gaseous GaMe2(NEtMe), name: (ethylmethylamido)dimethylgallium by G0W0@ωB97X-D3(BJ)//ωB97X-D3(BJ) (remark: not checked against measurements) -> vertical ionization energy from occupied level 14 (counted from the HOMO, degenerate levels as one) 22.0 eV, vertical ionization energy from occupied level 15 (counted from the HOMO, degenerate levels as one) 23.6 eV, vertical ionization energy from occupied level 16 (counted from the HOMO, degenerate levels as one) 25.2 eV, vertical ionization energy from occupied level 17 (counted from the HOMO, degenerate levels as one) 27.2 eV
gaseous AlMe2(acac), name: (acetylacetonato)dimethylaluminium by G0W0@ωB97X-D3(BJ)//ωB97X-D3(BJ) (remark: not checked against measurements) -> vertical ionization energy from occupied level 14 (counted from the HOMO, degenerate levels as one) 15.5 eV, vertical ionization energy from occupied level 15 (counted from the HOMO, degenerate levels as one) 15.8 eV, vertical ionization energy from occupied level 16 (counted from the HOMO, degenerate levels as one) 16.9 eV, vertical ionization energy from occupied level 17 (counted from the HOMO, degenerate levels as one) 17.4 eV, vertical ionization energy from occupied level 18 (counted from the HOMO, degenerate levels as one) 18.9 eV, vertical ionization energy from occupied level 19 (counted from the HOMO, degenerate levels as one) 19.9 eV